DFT results

At the GGA-PBE level, Zn4S3Se (P3m1) (+1% uniaxial strain along [0001]) shows a hole effective mass m_h* harmonically averaged over directions of 0.382 m₀.
According to GGA-PBEsol, a sheet of ordered Hf0.5Zr0.5S2 (+2.4% uniaxial strain along a shortest lattice vector, other dimensions held) has a hole effective mass m_h* harmonically averaged over directions of 0.240 m₀, a strain-induced change in total energy of 5.124 meV per atom and a uniaxial stress (tension positive) of 1.839 N/m.